With PET-OMat-S (machine-learned potential), we obtain for Ge5Si3 (P-4m2) an E_form of 0.02 eV per atom.
With PET-MAD-S 1.6 (machine-learned potential), we obtain for Ba₂Cd₃Ge (barium cadmium germanide) (R3̄m, no. 166) an elastic tensor component C44 of 20.64 GPa, a Poisson's ratio from the Hill-averaged bulk and shear moduli of 0.276, a speed of sound (longitudinal, polycrystalline) of 3.048 km s⁻¹, a transverse sound velocity v_t of the polycrystalline aggregate of 1.695 km s⁻¹ and a Debye temperature (elastic) of 184.2 K.
Calculations on VPt₂S₅Se (P3m1, no. 156) with r2SCAN+D3(BJ) yield a mass density of 6.598 g/cc, an average distance from each atom to its closest neighbor of 2.395 angstrom, an a-axis lattice constant of 3.494 angstrom, a lattice constant c of 16.20 angstrom and a ⟨d⟩ from the V site to its 6 NNs of 2.462 angstrom.
With PBEsol, we obtain for In₂SnS (indium tin sulfide) (I4̄2d, no. 122) (uniaxial [110] strain of +0.75%) a cell volume per atom of 30.6 Å3/atom.
With HSE06, we obtain for Li₂HgBr₄ (lithium mercury bromide) (I4̄2m, no. 121) (under 1 GPa) a calculated band gap E_g of 3.36 eV.
With r2SCAN-L, we obtain for intermetallic Ta₃HfW₂ (P4/mmm, no. 123) a DOS near E_F (about ±0.2 eV) of 1.056 states/eV per atom.
With r2SCAN, we obtain for HfSnS₄ (hafnium tin sulfide) (Pnc2, no. 30) a mass density of 5.301 g/cc, an average distance from each atom to its closest neighbor of 2.520 angstrom, an a-axis lattice constant of 6.359 angstrom, a lattice constant b of 5.815 angstrom, a lattice constant c of 7.208 angstrom and a Sn–neighbour distance averaged over the 6 closest atoms of 2.569 angstrom.
Calculations on La₃LuAu₄O₄ (lanthanum lutetium gold oxide) (I4mm, no. 107) with r2SCAN yield a wavenumber of the lowest-lying optical phonon at the Brillouin zone centre (negative if imaginary) of 19.56 cm-1.
With HSE06, we obtain for intermetallic TaIr₂Cu (I4/mmm, no. 139) (+1.6% biaxial strain parallel to (001), zero out-of-plane strain) (remark: without LO-TO splitting) a maximum zone-center phonon frequency (no LO-TO splitting) of 198 cm-1.
Calculations on Sn6S2SeTe3 (C2/m) with PBEsol yield an E_form of -0.36 eV per atom.
Calculations on Ti₃C₂As (P6₃/mmc, no. 194) with PBEsol yield a DOS near E_F (about ±0.4 eV) of 0.437 states/eV per atom, a G_Hill of 97.89 GPa, a VRH Young's modulus of 252.8 GPa, an elastic tensor component C11 of 290.1 GPa, an elastic tensor component C12 of 167.1 GPa and an elastic tensor component C13 of 146.2 GPa.
Calculations on CuSiSO₂ (Pmc2₁, no. 26) with LDA yield a DOS near E_F (about ±0.4 eV) of 0.345 states/eV per atom and a max. atomic spin moment m_s of 0.000 μ_B.
Calculations on KLu₂FeO₆ (potassium lutetium iron oxide) (R3̄, no. 148) with HISS yield a calculated band gap E_g of 3.28 eV.
Calculations on AuPSeS (P1, no. 1) with HSE06+D3(BJ) yield an electron band mass of 0.28 m0.
Calculations on Mg4SSeTe2 (Amm2) with PBEsol yield a cell volume per atom of 28.5 Å3/atom.
Calculations on intermetallic Sc₆Pd₃LiAg₂ (Immm, no. 71) with HSE06 yield a cell volume per atom of 18.9 Å3/atom.
With r2SCAN, we obtain for intermetallic TiHfZr₂ (P4/mmm, no. 123) a cell volume per atom of 21.6 Å3/atom.
Calculations on LaNiSb (lanthanum nickel antimonide) (P6₃/mmc, no. 194) with PET-OMat-S (machine-learned potential) yield an E_form of -0.88 eV per atom.
With PBEsol+DMFT, we obtain for Hf3Pd (P4/mmm) a maximum long-time d-shell magnetic moment in the paramagnetic phase of 0.004 μ_B, a largest instantaneous d-shell magnetic moment of 0.793 μ_B and a ratio of the quasiparticle effective mass to the band mass of 1.004.
With HSE06, we obtain for Co₃Nb₂O₈ (cobalt niobium oxide) (P1̄, no. 2) a calculated band gap E_g of 3.63 eV.
With HSE06, we obtain for Ba₄CaTe₅ (barium calcium telluride) (I4/mmm, no. 139) (with the lattice vectors of Sr₄CaTe₅) a calculated band gap E_g of 1.88 eV.
Calculations on Cd₂MnI₆ (cadmium manganese iodide) (P3̄1m, no. 162) (with the lattice vectors of Ca₂MnI₆) with HSE06 yield a net spin moment of 0.56 μB per atom.
Calculations on IrAlS (Pmn21) with SOGGA yield a wavenumber of the lowest-lying optical phonon at the Brillouin zone centre (negative if imaginary) of 91.80 cm-1.
With MS1, we obtain for intermetallic TiMo₃ (Cmcm, no. 63) (with the lattice vectors of TiV₃) a DOS near E_F (about ±0.2 eV) of 0.642 states/eV per atom.